Formula	Symmetry	Theory	Remark	Mixing energy relative to CdScAsS and CdScAsSe in the R3m structure [meV/atom]
Cd3Sc3As3Se2S	Cm	r2SCAN+D3(BJ)	doubtful: it includes the strain energy of another functional's geometry	-0.159